Within PBEsol+DMFT, Ti3Mo2 [R-3m, #166] is found to have a maximum dynamically screened moment of a d shell in the paramagnetic state of 0.168 μB, a largest instantaneous d-electron local moment of 1.745 μB and a quasiparticle mass enhancement 1/Z of 1.163. Within PBEsol+DMFT, VZrS3Se [Cm] is found to have a maximum dynamically screened moment of a d shell in the paramagnetic state of 0.946 μB, a largest instantaneous d-electron local moment of 1.934 μB and a quasiparticle mass enhancement 1/Z of 1.780. Within PBEsol+DMFT, SnGeTiO6 [P312, #149] (in the SnGeSiO6 lattice) is found to have a maximum dynamically screened moment of a d shell in the paramagnetic state of 0.008 μB and a largest instantaneous d-electron local moment of 1.165 μB. Within PBEsol+DMFT, ScPdSi [P63/mmc] is found to have a maximum dynamically screened moment of a d shell in the paramagnetic state of 0.026 μB, a largest instantaneous d-electron local moment of 0.777 μB and a quasiparticle mass enhancement 1/Z of 1.008.